DFT results

Mn₃Fe₉Co₄ (space group Pmmm), -0.75% uniaxial strain along [001] / MEAM (force field) / mean atomic volume 11.7 Å³/atom
LiCa₂Mg (space group Fm3̄m), -0.5% biaxial strain in the (001) plane / GGA-PBE / mean atomic volume 31.3 Å³/atom